First-principles data

formula; symmetry; system; theory; remark; specific surface energy [J m-2]; experiment
Ti2MoCo4Al; P4/mmm; (100) surface; r2SCAN; -; 2.50; -
Nb6WBi; Pm-3; (201) surface; r2SCAN; -; 2.21; -
TaMn₂Fe₆(112̄0) slab; R3̄; -; r2SCAN; -; 2.46; -
SiO₂(0 0 1) slab; Cmc2₁; -; r2SCAN+rVV10; may be polar; 1.53; SiO2 (phase not stated): mean surface energy 0.287 J/m² (surface free energy in vacuo)
rock-salt PbSe(2 1 0) slab; -; -; r2SCAN; -; 0.30; -
KLaAg₆Sc₃TaO₁₂(21̄1̄2) slab; P312; -; r2SCAN; -; 0.81; -
Ca3Co3Fe2O12; Ia-3d; (110) surface; r2SCAN+U; -; 1.08; -
L12 FeNi3; Pm-3m; (110) surface; r2SCAN; -; 2.64; -